Computed values

crystal	system	theory	remark	result
clean RuAl(110) surface	surface Ru atom (bonded to 6 Al and 4 Ru, and to O of the adsorbate; 0.1 Å above the adsorbate-free surface's top heavy atom) beside reacted MoO2Cl2 (split into Cl2MoO (on Al and Ru) and O (on Al and Ru)), adsorbate coverage of 1.00 per nm²	RPBE ΔSCF on r2SCAN+rVV10 geometries	its lab check passed, but had no case like this; other products may be lower	core-level Ru 3d5/2 binding-energy shift (relative to the substrate's own line) 0.03 eV
bare Ir(111)	Ru atom (bonded to 6 C, and to 3 Ir of the surface) of intact adsorbed RuCp2, coverage 0.98 per nm²	r2SCAN ΔSCF on r2SCAN+rVV10 geometries	not checked against measurements; partly dissociated, with a bond stretched by over 18%; at best metastable, as a reacted form is lower; less sure for a transition metal in a compound	core-level Ru 3d5/2 binding-energy shift (relative to Ru bonded to 10 C in gaseous RuCp2, after adding the adsorbate-free surface's work function) -0.43 eV; initial-state part of the Ru 3d5/2 shift (relative to Ru bonded to 10 C in gaseous RuCp2, after adding the adsorbate-free surface's work function) 2.52 eV; final-state (screening) part of the Ru 3d5/2 shift (relative to Ru bonded to 10 C in gaseous RuCp2, after adding the adsorbate-free surface's work function) -2.95 eV
Si0.5Ge0.5(100)-2×1 with 1 ML of H (one on every dimer atom)	Ru atom (in C12H15Ru; bonded to H and 7 C, and to Si of the surface) of reacted (benzene)(1,3-cyclohexadiene)ruthenium (turned into C12H15Ru (with H from the slab, on Si)), adsorbate coverage of 0.82 per nm²	r2SCAN ΔSCF on r2SCAN+rVV10 geometries	not checked against measurements; one random arrangement of the alloy; other products may be lower; less sure for a transition metal in a compound	core-level Ru 3d5/2 binding-energy shift (relative to Ru bonded to 10 C in gaseous Ru(C6H6)(chd)) -0.64 eV; initial-state part of the Ru 3d5/2 shift (relative to Ru bonded to 10 C in gaseous Ru(C6H6)(chd)) 0.94 eV; final-state (screening) part of the Ru 3d5/2 shift (relative to Ru bonded to 10 C in gaseous Ru(C6H6)(chd)) -1.58 eV
Ru(0001), with a quarter layer of O in hcp hollows (2×2)	Ru atom (bonded to 4 O) of intact adsorbed RuO4, coverage 0.99 per nm²	RPBE ΔSCF on r2SCAN+rVV10 geometries	not checked against measurements; partly dissociated, with a bond stretched by over 18%; at best metastable, as a reacted form is lower; less sure for a transition metal in a compound	core-level Ru 3d5/2 binding-energy shift (relative to Ru bonded to 4 O in gaseous RuO4, after adding the adsorbate-free surface's work function) -8.68 eV